With DFT-HSE06, we obtain for neutral antisite Ge on the Sn sublattice (Ge_Sn) (site 2 of 4) in Ge3Si5Sn4 (Pmm2) (24-atom cell, from the pure elements) (remark: doubtful: it includes the strain energy of another functional's geometry) a formation enthalpy of -0.2 eV.

With r2SCAN+SOC, we obtain for a neutral Hf-on-Sc antisite in Sc2HfZn6 (P6/mmm) (27-atom cell, from the pure elements) a formation enthalpy of 0.4 eV.

With MACE-MPA-0 (machine-learned potential), we obtain for a neutral P vacancy (V_P) (next to 4 Ga) in AlGa3P4 (I212121) (32-atom cell, from the pure elements) a formation enthalpy of 2.7 eV.

Calculations on neutral antisite Rh on the Sc sublattice (Rh_Sc) in Ga3Pd2RhSc3 (P-62m) (27-atom cell, from the pure elements) with SevenNet-0 (machine-learned potential) yield a formation enthalpy of 1.1 eV.

Calculations on a neutral Pd vacancy (V_Pd) (site 3 of 3) in Cu6LaPd6 (C2/m) (26-atom cell, from the pure elements) with DFT-PBEsol yield a formation enthalpy of 1.8 eV.

With MS1, we obtain for a neutral Na interstitial in K2NaInAs2 (C2/c) (24-atom cell, from the pure elements) (remark: doubtful: it includes the strain energy of another functional's geometry) a formation enthalpy of 1.3 eV.

With HSE06+D3(BJ), we obtain for a neutral Ti vacancy (V_Ti) (site 2 of 2) in Mo2SSe7Ti2 (P3m1) (36-atom cell, from the pure elements) (remark: doubtful: it includes the strain energy of another functional's geometry) a formation enthalpy of 5.6 eV.

With DFT-HSE06, we obtain for neutral antisite P on the Al sublattice (P_Al) (site 1 of 2) in Al3Ga4P7 (Imm2) (28-atom cell, from the pure elements) (remark: doubtful: it includes the strain energy of another functional's geometry) a formation enthalpy of 3.7 eV.